crystal	symmetry	case	functional	remark	surface energy [J/m2]
In23NbSb8S48	Pm, no. 6	(100)-oriented surface	DFT-r2SCAN	may be polar	0.25